Calculated properties

[r2SCAN+rVV10] low-cristobalite SiO₂ (101) facet terminated by single silanols at 4.9/nm², V atom (in Cl2H2O2V; bonded to 2 O and 2 Cl, and to O of the surface) of the adsorbed product of the step O-VOCl2* + H2O → O-VCl2(OH)2* (earlier: VOCl3 binds at O-H and loses Cl as HCl), coverage 0.61 × 10¹⁴ cm⁻² (remark: the product may have lower forms): shortest bond length V-O = 1.72 Å, longest bond length V-O = 1.82 Å, shortest bond length V-Cl = 2.13 Å, longest bond length V-Cl = 2.38 Å, bond length V-O (to the surface) = 1.75 Å, height above the adsorbate-free surface's top heavy atom = 1.5 Å